Q: What does HSE give for CsKCAs2 [Cm] (3 + 3 superlattice)?
A: The ⟨dNN⟩ for K is 3.059 Å and the ⟨dNN⟩ for Cs is 3.345 Å.